KCsMg2P2 (P4mm) / PBEsol (remark: without LO-TO splitting) / highest-frequency Γ mode without LO–TO splitting 336 1/cm